Computed values

DFT-r2SCAN gives Ca3MgO4 (Cmmm, #65) a mean Bader charge (Ca) of 1.51 e, a mean Bader charge (Mg) of 1.75 e and a mean Bader charge (O) of -1.57 e.
r2SCAN+rVV10 predicts that Cs2Pa2USe6 (C2/m) has a mean Bader charge (Cs) of 0.80 e, a mean Bader charge (Pa) of 1.99 e, a mean Bader charge (U) of 1.83 e and a mean Bader charge (Se) of -1.24 e.
DFT-r2SCAN predicts that Ce6PSe3S2 (C2/m) has a mean Bader charge (Ce) of 1.56 e, a mean Bader charge (P) of -1.92 e, a mean Bader charge (Se) of -1.44 e and a mean Bader charge (S) of -1.56 e.
DFT-r2SCAN gives BaAgPdF6 (P1) a mean Bader charge (Ag) of 0.84 e, a mean Bader charge (Ba) of 1.74 e, a mean Bader charge (Pd) of 1.56 e and a mean Bader charge (F) of -0.69 e.